Calculated properties

* KRuO3 (Pm-3m): LAK density of states within about 0.4 eV of the Fermi level 0.737 states/eV per atom
* TaCoMo (P$\bar{4}$m2), superlattice with 2/2 periodicity: MS-B86bl density of states within about 0.4 eV of the Fermi level 1.094 states/eV per atom
* Co$_{4}$Pd (Immm): DFT (r2SCAN) density of states within about 0.4 eV of the Fermi level 0.814 states/eV per atom, spin polarisation near the Fermi level -68.70 %, largest spin moment on one atom 1.962 μB
* B2 ScPd: hybrid DFT (HSE06) density of states within about 0.4 eV of the Fermi level 0.446 states/eV per atom
* Ti$_{2}$ON (P4/mmm): hybrid DFT (HSE06) density of states within about 0.4 eV of the Fermi level 0.415 states/eV per atom
* Zr3Ta3AlIr (R3), 1 + 1 superlattice: hybrid DFT (HSE06) density of states within about 0.4 eV of the Fermi level 0.451 states/eV per atom
* YbNiPtAs2 (P4/mmm), 2 + 2 superlattice: hybrid DFT (HSE06) density of states within about 0.4 eV of the Fermi level 0.382 states/eV per atom
* NiPtAl$_{4}$ (P4/mmm), superlattice with 1/1 periodicity: HSEsol density of states within about 0.4 eV of the Fermi level 0.331 states/eV per atom